At the PET-OMat-S (machine-learned potential) level, a two-dimensional crystal of MoW2SeS5 (remark: doubtful: the cell and its end members may not have kept one structure) shows an energy of mixing from Mo3SeS5 and W3SeS5 as such sheets of 0.256 meV/atom.